- trigonal KGeSb (No. 156): WC volume 31.5 Å³ per atom
- BaVBiO6 (P312): r2SCAN meta-GGA volume 15.7 Å³ per atom